Computed values

compound, symmetry, case, functional, remark, Einstein wavenumber ν̃_E in the stiffest direction with the remaining atoms held fixed [cm^-1], middle principal Einstein frequency of the atom with the rest of the lattice held fixed [cm^-1], Einstein-oscillator wavenumber ν̃_E for one atom vibrating along its axis of smallest force constant in an otherwise rigid lattice [cm^-1]
m-hafnium(IV) oxide, -, "Nb_Hf-C_O pair, charge +3, at a 3-fold site of O, C1 symmetry, atom: the defect's C, with 2 O, 1 Nb and 2 Hf as neighbours", r2SCAN, the structure may be metastable in r2SCAN, 866, 684, 465
elemental silicon-I, -, "C_i-B_Si pair, charge 0, C2v symmetry, atom: the defect's B, with 1 C and 2 Si as neighbours", r2SCAN, -, 872, 610, 396
4H-carborundum, -, "O_i-As_Si pair, 4H polytype, charge -1, Cs symmetry, atom: the defect's O, with 3 Si as neighbours", r2SCAN, -, 734, 726, 514
wurtzite GaN, P63mc, "O on N's site next to interstitial H, charge 0, Cs symmetry, atom: the defect's H, with 3 Ga as neighbours", r2SCAN, -, 1785, 1261, 1091
alpha-quartz SiO2, P3221, "C on Si's site next to Ga on Si's site, charge -1, C1 symmetry, atom: the defect's C, with 4 O as neighbours", r2SCAN, -, 1028, 912, 855
beta-gallium sesquioxide, -, "O_i-H_i pair, charge -1, C1 but nearly Cs symmetry, atom: the defect's H, with 1 O as neighbours", r2SCAN, -, 2839, 1093, 1028
c-boron nitride, -, "H_i center, charge -1, C3v symmetry, atom: the defect's H, with 1 B as neighbours", r2SCAN, -, 2584, 1880, 1869
beta-trisilicon tetranitride, -, "C_Si-B_Si pair, charge 0, C1 symmetry, atom: the defect's C, with 3 N as neighbours", r2SCAN, -, 1132, 961, 629
alpha-aluminum(III) oxide, -, "V_O-N_O pair, charge +1, C1 symmetry, atom: the defect's N, with 4 Al as neighbours", r2SCAN, -, 849, 690, 538
InGaZnO4, P2/m, "Si on Ga's site next to Zn on Ga's site, Ga and Zn ordered in rows, charge 0, C1 symmetry, atom: the defect's Si, with 4 O as neighbours", r2SCAN, -, 673, 632, 535
HfZrO4 (hafnium zirconate), "Pc, monoclinic", "O_i-H_i pair, polar orthorhombic phase, Hf and Zr in alternate (001) planes, charge +1, at a 3-fold site of O, C1 symmetry, atom: the defect's O, with 1 O, 2 Zr and 1 Hf as neighbours", r2SCAN, -, 723, 533, 277
monoclinic zirconium(IV) oxide, "P21/c, monoclinic", "C_O-C_O pair, charge -2, at a 4-fold site of O and a 3-fold site of O, C1 symmetry, atom: one of the defect's two C, with 1 C and 4 Zr as neighbours", r2SCAN, -, 772, 727, 541
zinc-blende ZnSe, "F-43m, cubic", "H_i-N_Se pair, charge 0, C3v symmetry, atom: the defect's N, with 1 H and 3 Zn as neighbours", r2SCAN, -, 918, 531, 531